aqueous-phase Si–N bond breaking by HF in silicon nitride modeled by the Si(NH2)F2-NHSiH3 cluster (3 additional explicit water molecules, 1 M etchant, associative mechanism) was studied in LC-ωPBE-D3(BJ)/SMD//B3LYP-D4 (remark: this method missed its lab check), where its ΔGRC relative to isolated reactants (T = 25 °C) equals 25.0 kJ mol⁻¹, its relative Gibbs free energy of TS1 (Si-F bond forming and 4 H transfers, 25 °C, separated reactants set to zero) equals 42.0 kJ mol⁻¹, its relative free energy ΔG of the adduct IM1 at 25 °C (separated reactants taken as zero) equals -44.2 kJ mol⁻¹, its free energy of the second transition state (formation of the Si–O bond) relative to the isolated reactants at 25 °C equals -14.8 kJ mol⁻¹, its Gibbs free energy of the second intermediate (adduct) relative to the separated reactants at 25 °C equals -30.2 kJ mol⁻¹ and its Gibbs free energy of TS3 (3 H transfers) relative to the separated reactants at 25 °C equals -15.4 kJ mol⁻¹. Within PBEsol + Boltzmann transport, bcc Mo(100) roughened by 0.75 monolayer of its own atoms on random lattice sites (configurational average (2 samples), supercell area A = 159 Å²) (remark: the same calculation in r2SCAN missed its lab check; the bare face reconstructs in this cell) is found to have a 1 − p, with p the Fuchs specularity parameter (0 for specular reflection) of 0.812 and a one surface's contribution to (ρ − ρ0)d in a thick film of 9.94 μΩ cm nm. H2O adsorbed on a full inhibitor layer of 1,2,4-triazole (bound by triazole + OH* → C2H2N3* + H2O; 3.4 per nm²) on amorphous SiO2 surface bearing 4.1 OH groups per nm² (in-plane cell area 1.45 nm²) was studied in r2SCAN+rVV10 (remark: one patch of a glass that a learned potential made; the slab has a lower form), where its shortest oxygen–silicon distance, from the molecule to the surface equals 1.93 Å, its shortest hydrogen–nitrogen distance, from the molecule to the surface equals 1.73 Å, its maximum O-H bond elongation upon adsorption equals 5 % and its net Bader charge of the adsorbed molecule equals -0.04 e. P substituting for one Nb atom at a depth of 3.3 Å in Si-terminated NbSi2(10-12) (P displaced from the lattice site after relaxation) was studied in BEEF-vdW on rescaled rev-vdW-DF2 geometries (remark: the same calculation in rev-vdW-DF2 missed its lab check on pure metals; metastable, as a structure with a displaced host atom lies lower), where its P-on-Nb defect formation energy E_f (chemical potentials: gas-phase PH3 − 3/2 H2 for P, elemental solid for Nb) equals 3.28 eV. The etch step (*Si)2(*SiH)SiBr + H2O(g) → (*Si)2SiBr(OH) + *SiH2 (H2O breaking the Si-Si dimer bond) on Si(100)(2×1) with two H atoms per dimer (one on each Si) (A_cell = 1.18 nm²) was studied in r2SCAN+rVV10, where its Si-O distance at the transition state (a bond that the reaction forms) equals 1.85 Å, its Si-H distance at the transition state (a bond that the reaction forms) equals 2.03 Å, its scissile O–H bond length in the transition structure equals 1.06 Å, its TS bond distance of the Si–Si bond cleaved in the reaction equals 3.12 Å and its lower bound on the imaginary frequency of the transition state equals 354 1/cm. Within r2SCAN, 4H-SiC (P63mc) with As on 0.781% of the C sites (3.8×10²⁰ cm⁻³) (periodic array of neutral dopants, site beside 4 Si (hexagonal), at the undoped r2SCAN lattice, site symmetry 3m) (remark: the same calculation in HSE06 missed its lab check; another form is close in energy, and other methods may prefer it) is found to have a relative change in optical effective mass due to spin-orbit coupling for the undoped host with rigid bands at the same electron density of 0.0 %. The reaction O-H* + HfCp(NMe2)3 → O-Hf(C5H5)(NMe2)2* + HNMe2 (HfCp(NMe2)3 = (cyclopentadienyl)tris(dimethylamido)hafnium) on amorphous Si2N2O surface model with NH2, OH and NH groups at respective areal densities of 1.7, 3.4 and 3.4 nm⁻² (in-plane cell area 1.18 nm²) was studied in r2SCAN+rVV10 (remark: this method missed its lab check on barriers; its edge-sharing tetrahedra may be unusually reactive; one patch of a glass that a learned potential made; the slab has a lower form), where its transition-state energy relative to the adsorbed state equals 0.09 eV and its ETS relative to the separated reactants equals -0.92 eV. the surface dissociation step SiH4* + * → SiH3* + H* on Co/Si-terminated CoSi(100) was studied in rev-vdW-DF2 (remark: this method missed its lab check; the saddle has no imaginary mode on a rigid slab; it probably has a faster way to split; the saddle is mainly another motion than the bond's breaking), where its activation barrier relative to the adsorbed reactant equals 0.09 eV and its Ea,app (from the gas-phase reactant) equals -0.98 eV. Ga-substituted 3C-SiC (F-43m) at a doping level of 1.5×10²¹ atoms/cm³ (3.12% of C lattice positions) (periodic charge-neutral doping, pristine r2SCAN lattice constants, SOC not included) was studied in TASK on r2SCAN geometries (remark: not checked against measurements; the valence band edge is ill-defined), where its doping-induced energy shift of the lowest VBM sublevel, majority spin equals -0.321 eV, its majority-spin VB edge spectral weight in the lowest split component equals 70 %, its ΔE_VBM (doped − undoped, 2nd-lowest sublevel, maj. spin) equals 1.123 eV and its VBM spectral weight in the second lowest of its split levels (majority spin) equals 26 %. A Zn atom (bonded to 4 O; 3.90 Å from the defect) at interstitial H (charge -1; as H on metal; nearest metals Zn at 1.7 Å, In at 1.8 Å, Ga at 2.5 Å, Zn at 3.3 Å and Zn at 3.3 Å) in non-crystalline InGaZnO4 formed by cooling at 270 kelvin per picosecond was studied in LAK on r2SCAN geometries (remark: such values missed their lab check; a learned potential made the glass; usually not the lowest form at this charge), where its electric quadrupole interaction constant C_Q(⁶⁷Zn) equals 25.5 MHz. Within RPBE on r2SCAN geometries, slip by 1/6[11-2] on (111) in Al [Fm-3m] (2% in-plane biaxial compression) (remark: not checked against measurements) is found to have a γus (normal relaxation only) of 152 mJ/m² and a generalised stacking fault energy at complete slip, with relaxation restricted to the normal direction of 117 mJ/m². gaseous Rh(PH3) (name: (phosphine)rhodium) was studied in r2SCAN-D4//ωB97X-D3(BJ) (remark: not checked against measurements), where its VIE equals 7.00 eV, its adiabatic ionization energy equals 6.88 eV and its electron affinity at the fixed neutral geometry equals 0.43 eV. Within r2SCAN+rVV10//rev-vdW-DF2, the reaction Al(iPr-amd)I2* → Al(iPr-amd)I* + I* on Al-terminated θ-CuAl2(001) (iPr-amd: N,N'-diisopropylacetamidinate) (remark: this method puts whole depositions too far uphill) is found to have a ΔE of reaction with adsorbates at infinite separation of -0.18 eV. Within r2SCAN+rVV10, an otherwise bare GaN(10-10) slab with adsorbed ethanethiol (molecular adsorption, coverage 1.01 nm⁻²) (remark: at best metastable, as a reacted form is lower in r2SCAN+rVV10) is found to have a shortest bond from adsorbate S to surface Ga of 2.46 Å and a largest change in d(S–C) from the free to the adsorbed molecule of 0.014 Å. In single atom on pristine InSe monolayer, free-standing was studied in r2SCAN+rVV10 (remark: this method missed its lab check; may not be converged), where its adsorption energy at the most stable site, relative to the isolated atom (positive = bound) equals 1.10 eV, its saddle-point energy for passing through, measured from the free-atom limit equals 0.72 eV, its relative energy of the deepest site (zero: In atom in its bulk) equals 1.54 eV and its transition-state energy of through-layer migration, bulk indium as reference equals 3.37 eV. Within DD-PBE0 on r2SCAN+rVV10 geometries, TiO2 (rutile) (P21/c structure, constrained to the IrO2 lattice in the (101) film plane) (remark: not checked against measurements) is found to have a theoretical E_gap of 3.02 eV. nitrogen incorporated in place of oxygen in an amorphous oxide of In, Ga and Zn in the atomic ratio 1:3:2 (oxygen site, original nearest neighbors: Ga 1.82 Å, Zn 1.99 Å, Zn 2.00 Å, Zn 2.02 Å) was studied in HSE06 (relaxed in HSE06) (remark: a learned potential made the glass; not checked against measurements, and a related check on crystals missed; the RPA puts such levels lower in energy; one site in one model), where its transition level (+1/-1) below Ec equals 1.27 eV. Within PBEsol, the 8-formula-unit SrHfO3 perovskite supercell with 4 Ba substituted for Sr (single SQS, fully relaxed, space group Pmm2, pseudocubic a ≤ b ≤ c) (remark: the same calculation in PBEsol on the r2SCAN+rVV10 structure missed its lab check) is found to have an optical dielectric constant ε_opt (E ∥ a) of 4.57, a relative permittivity at optical frequencies for E ∥ b of 4.57 and an optical-frequency dielectric constant for E ∥ c of 4.64. Within transition-state theory on r2SCAN+rVV10, the reaction [C2H3O2]* + Ru(dmbd)(CO)3 → [C2H3O2]Ru(dmbd)(CO)2* + CO (Ru(dmbd)(CO)3 = tricarbonyl(2,3-dimethylbutadiene)ruthenium) at a full inhibitor layer of acetic acid (bound by AcOH → C2H3O2* + ½ H2; 5.6 per nm²), less one molecule per cell, on bare TiN(100) slab (1.78 nm² supercell, gas pressure 10 Pa) (remark: not checked against measurements; a spectator ligand has slipped on or left its metal; an upper limit; assumes that the by-product leaves freely; no saddle was found; the final products' energy is unknown; the products lie above the transition state; with estimated vibrations) is found to have a log₁₀ of the net reaction rate per surface site (s⁻¹) at 150 °C, side reactions ignored of -23.1, a log₁₀ of the net reaction rate per surface site (s⁻¹) at 250 °C, side reactions ignored of -19.2 and a log₁₀ of the net reaction rate per surface site (s⁻¹) at 350 °C, side reactions ignored of -16.6. one Xe atom on free-standing monolayer h-BN with a ten-atom hole (two fused rings) whose 8 rim atoms each carry one H (the relaxed defect's two sides differ, and one is called the upper) was studied in transition-state theory on HSE06-D3(BJ) on r2SCAN+rVV10 geometries (remark: not checked against measurements; rough, by a factor of ten or more; no tunnelling), where its log10 of the permeation rate per pore in s⁻¹ from the gas at 1 bar and 25 °C equals -5.7 and its log10 of the permeation rate per pore in s⁻¹ from the gas at 1 bar and 400 °C equals 0.9. Within r2SCAN-D4/SMD//B3LYP-D4, the Si–C bond-breaking reaction of Si(OH)3-CH(SiH3)2 (a cluster modeling SiC or SiCO) with OH⁻ in water (3 additional explicit water molecules, 1 M etchant, associative mechanism) (remark: this method missed its lab check; the change with temperature is unreliable) is found to have a log10(k_Eyring/s⁻¹) per bond at 80 °C with 1 mol/L etchant of 1.4. gaseous MoCl(NCMe)⁻ (quintet, anion of: (acetonitrile)chloromolybdenum) was studied in r2SCAN-D4//ωB97X-D3(BJ), where its electronic energy at spin multiplicity 7 referenced to multiplicity 5 equals 0.53 eV. Within harmonic transition-state theory on RPBE//rev-vdW-DF2, cyclo[C(CH3)(O)CHCHCHCH]* → CH3C(O)CHCHCHCH* on Ir(211) is found to have a log₁₀ of the forward rate constant kf (s⁻¹) at 200 °C of 1.4, a log₁₀ of the forward rate constant kf (s⁻¹) at 300 °C of 3.5, a log₁₀ of the forward rate constant kf (s⁻¹) at 400 °C of 5.0 and a common logarithm of the rate constant of the back reaction in s⁻¹ at 300 °C of 2.5. Within LAK on r2SCAN geometries, a Ga atom (bonded to 5 O at 1.85 to 2.11 Å) in amorphous ternary oxide containing indium and gallium in a mole ratio of 1 to 1 (melt-quench model no. 2, without defects) (remark: such values missed their lab check; a learned potential made the glass) is found to have a ⁷¹Ga quadrupolar coupling constant C_Q of 15.5 MHz.